Ca3O14SnTa4 (space group R-3m, #166); PBEsol (remark: doubtful: the cell and its end members may not have kept one structure); excess enthalpy over a mechanical mixture of Fd-3m Ca2Ta2O7 and Fd-3m Sn2Ta2O7: -4.867 meV atom⁻¹